Simulation summary

Zr2SiGeO8 [I-4m2, tetragonal] by BLYP → computed band gap 4.2 eV
HfTi2SnS8 [P3m1, trigonal] by HSE06+D3(BJ) → computed largest spacing between adjacent energy levels near the Fermi level 0.999 eV, computed energy separation between the highest filled and lowest empty states 0.999 eV
SrPdNiZn [R3m] by MACE-MPA-0 (machine-learned potential) → heat of formation -0.4 eV per atom
In5GaSe3S3 [Cm, monoclinic] by HSE06+D3 → mean atomic volume 28 Å³ per atom
(010)-oriented GaAlS3 surface [Pnma, orthorhombic], 7.1-Å-thick slab by DFT (LDA) (remark: doubtful: it includes the strain energy of another functional's geometry) → surface formation energy 0.7 J m-2
Li2WO4-IV [C2/c, monoclinic] by vdW-DF-C09 (remark: doubtful: it includes the strain energy of another functional's geometry) → heat of formation -2.4 eV per atom; vs observed: Li2WO4 (R-3): formation enthalpy -1603 kJ/mol
(11-20)-oriented Ag3Cu surface [R-3m, rhombohedral], 4.2-Å-thick slab by DFT (r2SCAN) → computed band gap 0.0 eV
La3RhPt2In3 [P31m, trigonal] by hybrid DFT (HSE06) → density of states within about 0.4 eV of the Fermi energy 0.590 states/eV per atom
TaWMo2 [P4/mmm, tetragonal], neutral antisite W on the Mo sublattice, simulation box of 32 atoms by DFT (r2SCAN) (remark: doubtful: the result may have an error that comes from the set-up or the analysis) → mean outward displacement of first-shell atoms from the defect site 0.001 Å
CuAl2O4 [I41/amd], Be substituting for Al, 1 in 8 by DFT (r2SCAN) (remark: doubtful: it includes the strain energy of another functional's geometry) → substitutional energy 3.6 eV
Au [Im-3m], As substituting for Au, 1 in 32 by hybrid DFT (HSE06) → substitutional energy 0.8 eV
CsK3Na4Se2Te2 [I4mm] by DD-r2SCANH → computed band gap 3.8 eV
Ti5TaCo6, (010) film, about 12 Å thick ({110} on the underlying cubic axes) by BLYP → net magnetic moment μ 0.2 μB per atom
L12 Pd3Sn, substitutional Lu on the Sn site, 25% Lu substitution by hybrid DFT (HSE06) → computed energy separation between the highest filled and lowest empty states 0.000 eV
(100)-oriented Ca3RhCu surface [Pmmn, orthorhombic], 12.6-Å-thick slab by SOGGA → E_vac − EF 3.0 eV
PdTe2 [P-3m1], Ca substituting for Pd, 1 in 9 by r2SCAN+SOC → density of states within about 0.4 eV of the Fermi energy 0.490 states/eV per atom